{"compound": "La3NiSn", "space_group": "P63/mmc", "system": "(10-10) surface, 6.4 Å film", "method": "HISS", "workfunction [eV]": 3.14}
{"compound": "PdAuSnSb", "system": "slab model of the (112̄0) surface, about 8 Å thick, with In for the outermost Sn", "method": "r2SCAN", "workfunction [eV]": 4.51}
{"compound": "tetragonal CaPtZnAl₂ (100)", "space_group": "#107", "system": "12.4 Å film", "method": "r²SCAN+rVV10", "workfunction [eV]": 4.02}
{"compound": "orthorhombic TaRuSi (010)", "space_group": "#62", "system": "3.8 Å film", "method": "PBEsol", "workfunction [eV]": 4.73}
{"compound": "tetragonal HfTaC₂ (100)", "space_group": "#129", "system": "6.4 Å film", "method": "HSE06", "workfunction [eV]": 3.72}
{"compound": "orthorhombic ZrTa₅Mo₆ (001)", "space_group": "#71", "system": "6.8 Å film", "method": "PBEsol", "workfunction [eV]": 4.81}
{"compound": "orthorhombic SrZn₂InGa (100)", "space_group": "#44", "system": "8.7 Å film", "method": "MS-PBEl", "workfunction [eV]": 3.51}
{"compound": "ordered W₀.₅Mo₀.₅", "system": "slab model of the (111) surface, about 7 Å thick, with Ru for the outermost W", "method": "PBEsol", "workfunction [eV]": 4.55}
{"compound": "tetragonal NbWMo₃ (100)", "space_group": "#107", "system": "6.3 Å film", "method": "HSE06", "workfunction [eV]": 3.90}
{"compound": "Mg3La2Zn3", "space_group": "R3m", "system": "(11-20) surface, 12.5 Å film", "method": "SG4", "workfunction [eV]": 3.36}
{"compound": "tetragonal Hf₄MoPd₃ (110)", "space_group": "#123", "system": "9.2 Å film", "method": "r2SCAN", "workfunction [eV]": 4.05}
{"compound": "hexagonal Ba₂LaAg₆ (101̄0)", "space_group": "#191", "system": "21.6 Å film", "method": "r2SCAN", "workfunction [eV]": 2.87}